DFT results

1. CoSi2 (space group Fm-3m), O migration by the interstitial mechanism, under 1 bar of O2, as if the solution stayed dilute and no compound formed: RPBE + harmonic transition-state theory on rescaled r²SCAN geometries and vibrations (remark: not checked against measurements; one saddle of the network is mostly a move of host atoms, with an assumed prefactor; one hop wasn't confirmed by a DFT saddle, so a barrier may be higher; beyond the dilute limit, so only a formal value) log₁₀[Φ/(atoms m⁻¹ s⁻¹)] at 100 °C 12.8, log₁₀[Φ/(atoms m⁻¹ s⁻¹)] at 400 °C 15.3, log₁₀[Φ/(atoms m⁻¹ s⁻¹)] at 800 °C 16.5
2. decomposition of RuCl4* to RuCl3* + Cl* over aluminum-terminated RuAl(100) with preadsorbed hydrogen (16.7 atoms/nm²), 1.07 nm² cell: r²SCAN+rVV10//rev-vdW-DF2 (remark: the same calculation in rev-vdW-DF2 missed its lab check on clean surfaces' barriers; the layer rearranges into a higher form than its reference, and a lower one may exist; it may split as it lands; may be bound too weakly, as this method favours another spin) E_TS − E_IS, with the adsorbed reactant as initial state 0.96 eV
3. saddle point for the gas-phase TiCl4 + HBr → TiBrCl3 + HCl protonolysis reaction, singlet path: ωB97X-D3(BJ) unsigned imaginary frequency ν_i 461 cm^-1, total Hirshfeld charge of the reactant 1 fragment -0.01 e
4. amorphous In-Ga mixed oxide with a molar In-to-Ga ratio of 1:1, Ga atom (neighbours O at 1.85, 1.85, 1.93 and 1.96 Å; nearest metal In at 3.05 Å; 1.97 Å from the defect) at an O vacancy with one H 3.2 Å away (charge 0; as H on metal; the missing O was bonded to 1 In and 2 Ga; the metals nearest to the vacant site are In at 1.6 Å, Ga at 2.0 Å, Ga at 2.7 Å, Ga at 3.5 Å and In at 3.7 Å): LAK on r²SCAN geometries (remark: a learned potential made the glass; this form is never the stable one in HSE06) l = 0 component of the spin population in the atom's PAW augmentation sphere 0.004 electrons, n_p↑ − n_p↓ within the atomic PAW sphere 0.017 electrons, l = 2 spin population in the atom's PAW augmentation sphere 0.012 electrons